Relaxed structures from a DFT study of perovskite SrZrO3 with 1 Y for Zr and 1 interstitial H in 8 formula units; lowest arrangement found, stress-free

They can include metastable forms, forms that only their symmetry keeps from distorting, and reference structures, such as a clean host or a free molecule. Many lattices were held, and may come from another functional. Learned potentials proposed many of the starting structures, and made any amorphous part.

A crystal, started in the perovskite structure (1 H, 24 O, 8 Sr, 1 Y and 7 Zr atoms), loosely relaxed in PBEsol with the lattice free:
41
Lattice="8.2153 -0.0083 -0.001 -0.0083 8.2996 0.0355 -0.001 0.0357 8.1731" pbc="T T T"
O 5.663 1.882 0.019
O 6.495 6.455 0.041
O 2.629 1.842 0.126
Sr 8.203 4.307 0.135
O 1.695 6.533 0.055
Sr 8.2 0.039 0.237
O 8.197 2.268 1.586
O 2.356 4.179 1.826
O 5.834 4.156 1.859
O 4.094 6.536 1.857
Zr 2.051 2.096 2.101
Zr 6.156 2.092 2.107
Zr 6.165 6.243 2.071
Zr 2.015 6.253 2.07
O 1.748 0.012 2.324
O 6.452 0.01 2.262
O 8.195 5.857 2.309
O 4.12 1.922 2.771
Sr 4.078 4.318 3.858
O 6.646 2.281 4.113
O 1.533 2.373 4.05
O 2.336 5.991 4.116
O 5.825 6.025 4.118
Sr 4.08 8.022 4.073
Sr 0.011 0.187 4.19
Sr -0.001 4.28 4.275
H 4.18 2.113 4.48
O 4.181 2.388 5.457
O 8.185 6.477 5.774
O 2.449 8.236 5.922
O 5.771 8.296 5.969
Y 2.012 2.084 6.182
Zr 6.238 2.066 6.185
Zr 2.021 6.247 6.184
Zr 6.154 6.242 6.175
O 6.475 4.142 6.407
O 8.131 1.559 6.49
O 1.688 4.237 6.498
O 4.104 5.948 6.522
Sr 4.086 8.2 8.044
Sr 4.082 4.064 8.17

A crystal, started in the perovskite structure (1 H, 24 O, 8 Sr, 1 Y and 7 Zr atoms), loosely relaxed in PBEsol with the lattice free:
41
Lattice="8.3009 -0.0066 0.0448 -0.0066 8.155 -0.0156 0.0448 -0.0156 8.2271" pbc="T T T"
O 6.49 1.707 0.06
O 1.76 5.717 0.077
O 6.529 6.402 0.062
Sr 0.032 8.132 0.148
Sr 4.332 8.146 0.108
O 2.253 0.055 1.501
O 4.154 2.352 1.824
O 4.156 5.844 1.803
O 6.604 4.073 1.907
Zr 2.071 2.065 1.972
Zr 6.237 2.048 2.086
Zr 6.233 6.1 2.093
Zr 2.074 6.164 2.055
O 0.025 1.791 2.327
O 5.953 0.001 2.36
O 8.301 6.382 2.408
O 1.952 4.084 2.597
Sr 4.154 4.055 3.935
H 2.294 0.329 4.007
O 2.337 6.912 4.004
O 2.325 1.37 4.076
Sr 8.191 4.057 4.056
O 5.971 2.294 4.168
O 5.912 5.846 4.154
Sr 8.268 8.13 4.242
Sr 4.511 8.113 4.365
O 2.498 3.975 5.709
O 6.495 -0.006 5.924
O 8.224 5.708 5.885
O 8.295 2.414 5.956
Y 2.077 6.149 6.121
Zr 2.078 2.03 6.226
Zr 6.25 2.054 6.249
Zr 6.243 6.073 6.234
O 1.534 0.102 6.471
O 4.157 1.676 6.463
O 4.235 6.46 6.511
O 5.946 4.053 6.645
Sr 3.96 4.142 8.126
Sr 8.203 4.123 8.098
O 1.857 2.519 8.225

A crystal, started in the perovskite structure (1 H, 24 O, 8 Sr, 1 Y and 7 Zr atoms), relaxed in PBEsol with the lattice free:
41
Lattice="8.2205 -0.0496 -0.0009 -0.0495 8.2962 0.002 -0.0009 0.002 8.164" pbc="T T T"
O 5.597 1.901 0.035
O 2.442 2.482 0.131
Sr 0.09 3.908 0.058
Sr 4.258 4.099 0.097
O 1.564 5.904 0.062
O 6.292 6.552 0.052
Sr 4.152 8.124 0.058
Sr 0.112 8.153 0.068
O 8.195 1.774 1.671
O 2.255 8.249 1.71
O 6.381 4.111 1.793
O 4.037 5.926 1.833
Zr 2.043 2.042 2.116
Zr 6.154 2.034 2.117
Zr 1.957 6.207 2.062
Zr 6.117 6.184 2.078
O 5.883 -0.031 2.349
O 1.744 4.129 2.441
O 8.143 6.45 2.401
O 4.121 2.293 2.698
O 1.738 1.493 4.047
Sr 8.042 -0.009 4.116
O 6.684 2.198 4.127
Sr 8.078 4.279 4.133
Sr 3.816 4.474 4.095
O 5.85 5.896 4.127
O 2.287 6.451 4.119
Sr 3.944 8.223 4.102
H 4.258 2.253 4.35
O 4.187 2.302 5.368
O 1.687 4.187 5.795
O 8.131 6.487 5.871
O 5.764 8.257 5.912
Y 2.032 2.028 6.152
Zr 6.221 2.009 6.188
Zr 1.96 6.196 6.2
Zr 6.102 6.178 6.185
O 4.044 5.846 6.438
O 6.41 4.096 6.463
O 8.131 1.683 6.637
O 2.333 8.178 6.569

A crystal, started in the perovskite structure (1 H, 24 O, 8 Sr, 1 Y and 7 Zr atoms), relaxed in r2SCAN+rVV10 with the lattice free:
41
Lattice="8.2465 -0.041 0.0033 -0.0408 8.3123 -0.0001 0.0032 -0.0001 8.1922" pbc="T T T"
O 5.627 1.912 0.037
O 2.451 2.476 0.128
Sr 0.089 3.934 0.061
Sr 4.262 4.113 0.094
O 1.603 5.918 0.057
O 6.313 6.553 0.051
Sr 0.109 8.164 0.072
Sr 4.166 8.153 0.055
O 8.22 1.788 1.687
O 2.268 8.268 1.721
O 6.405 4.127 1.812
O 4.058 5.946 1.848
Zr 2.054 2.049 2.119
Zr 6.17 2.045 2.126
Zr 1.972 6.221 2.066
Zr 6.142 6.203 2.084
O 5.903 -0.026 2.352
O 1.755 4.14 2.437
O 8.177 6.471 2.389
O 4.135 2.305 2.675
Sr 8.08 -0.005 4.129
O 1.749 1.517 4.059
O 6.69 2.202 4.148
Sr 8.109 4.283 4.143
Sr 3.843 4.475 4.098
O 5.888 5.918 4.14
O 2.289 6.465 4.127
Sr 3.962 8.241 4.114
H 4.303 2.259 4.447
O 4.205 2.323 5.431
O 1.695 4.197 5.817
O 8.167 6.512 5.908
O 5.79 8.278 5.938
Y 2.034 2.033 6.177
Zr 6.256 2.015 6.221
Zr 1.978 6.207 6.215
Zr 6.13 6.194 6.204
O 4.068 5.855 6.443
O 6.447 4.109 6.478
O 2.359 8.193 6.569
O 8.16 1.684 6.665

A crystal, started in the perovskite structure (1 H, 24 O, 8 Sr, 1 Y and 7 Zr atoms), relaxed in LDA with the lattice free:
41
Lattice="8.1463 -0.0521 -0.0018 -0.052 8.2293 0.0018 -0.0018 0.0017 8.091" pbc="T T T"
O 5.536 1.88 0.037
O 2.426 2.472 0.13
Sr 0.096 3.859 0.051
Sr 4.232 4.061 0.094
O 1.52 5.851 0.062
O 6.237 6.523 0.052
Sr 4.121 8.049 0.059
Sr 0.12 8.085 0.063
O 8.124 1.742 1.649
O 2.245 8.181 1.684
O 6.336 4.077 1.761
O 3.997 5.865 1.808
Zr 1.936 6.156 2.043
Zr 2.026 2.023 2.099
Zr 6.103 2.016 2.094
Zr 6.06 6.134 2.059
O 5.816 -0.031 2.342
O 1.715 4.092 2.43
O 8.066 6.409 2.397
O 4.086 2.284 2.695
O 1.736 1.448 4.013
Sr 7.959 -0.004 4.086
O 6.638 2.19 4.089
Sr 7.993 4.261 4.096
Sr 3.769 4.439 4.065
O 5.787 5.831 4.091
O 2.267 6.401 4.085
Sr 3.897 8.163 4.068
H 4.211 2.24 4.264
O 4.151 2.283 5.298
O 1.662 4.149 5.735
O 8.053 6.438 5.805
O 5.698 8.189 5.846
Y 2.021 2.01 6.096
Zr 6.154 1.993 6.126
Zr 1.938 6.144 6.148
Zr 6.042 6.128 6.131
O 6.352 4.062 6.421
O 4.001 5.79 6.394
O 2.314 8.111 6.527
O 8.058 1.658 6.577
